Calculated properties

compound & symmetry & system & functional & remark & result & experimental value \\
\hline
trigonal Al$_3$AsGaSb$_3$ & P3m1 & - & PBEsol+D3(BJ) & - & K$_0$ 60 GPa & - \\
hexagonal CdN$_2$W & P6$_3$mc & - & r2SCAN+SOC & - & cell volume per atom 12 Å3/atom & - \\
Li2Ga2SeTe3 & C2 & - & LDA & - & hole effective mass (harmonic mean over directions) 0.329 mₑ & - \\
tetragonal Ag$_3$Au$_2$Ir & P4/mmm & - & PET-OMAD-S (machine-learned potential) & - & cell volume per atom 16 Å3/atom & - \\
orthorhombic Ba$_2$KO$_5$Ta & Immm & - & r²SCAN & - & D$_{calc}$ 6.050 g cm⁻³; average nearest-neighbor distance ⟨d$_{NN}$⟩ 2.267 Å; a-axis lattice constant 4.039 Å; unit cell dimension b 6.430 Å; lattice constant c 12.15 Å; mean distance d$_{avg}$ of the 10 nearest atoms from the K site 3.127 Å & - \\
monoclinic Al$_3$As$_3$InSb & Pm & - & r²SCAN & - & mean distance d$_{avg}$ of the 4 nearest atoms from the Al site 2.532 Å & - \\
monoclinic Cd$_2$Cl$_3$I & Cm & - & r2SCAN+rVV10 & - & enthalpy of formation -1.3 eV per atom & - \\
triclinic O$_3$SiZn & P$\bar{1}$ & - & PBEsol & - & enthalpy of formation -2.2 eV per atom & O3SiZn (phase not stated): formation enthalpy -294.6 kcal/mol (298 K) \\
V4WAl & P4/mmm & - & PBEsol+DMFT & - & max. long-lived d moment (PM state) 0.292 Bohr magnetons; maximum equal-time d-shell moment 1.950 Bohr magnetons; quasiparticle mass enhancement factor m*/m$_b$ 1.250 & - \\
tetragonal RhTi$_5$ & P4/mmm & - & LDA & doubtful: it includes the strain energy of another functional's geometry & enthalpy of formation -0.3 eV per atom & - \\
orthorhombic HfMoNb$_2$ & Immm & - & PET-MAD-S 1.6 (machine-learned potential) & without LO-TO splitting & maximum zone-center phonon frequency (no LO-TO splitting) 201 1/cm & - \\
monoclinic Hg$_2$STe$_3$Zn$_2$ & Pm & - & r²SCAN & without LO-TO splitting & maximum zone-center phonon frequency (no LO-TO splitting) 236 1/cm & - \\
tetragonal CoInPt$_2$ & P4/mmm & - & PET-OMat-S (machine-learned potential) & without LO-TO splitting & maximum zone-center phonon frequency (no LO-TO splitting) 190 1/cm & - \\
YScIn2N4 & P4mm & -1% biaxial strain in the (001) plane & PBEsol & - & elastic strain energy 2.394 meV atom⁻¹; average in-plane stress (tensile positive) -3.084 GPa & - \\
orthorhombic Li$_3$O$_4$Rh & Cmmm & - & r²SCAN & - & largest single-site spin moment (m$_{max}$) 0.928 Bohr magnetons & - \\
rhombohedral Mg$_5$S$_4$Te & R3m & - & LDA & - & enthalpy of formation -1.4 eV per atom & - \\